DFT results

Nb-Rh-Zn compound NbRh2Zn (space group P4/mmm, No. 123), on the lattice of MoRh2Zn; LDA (VWN); calculated band gap 0.00 eV
Lu-Zr-Al compound LuZr3Al8 (space group P3m1, No. 156); HSE12s+SOC; calculated band gap 0.00 eV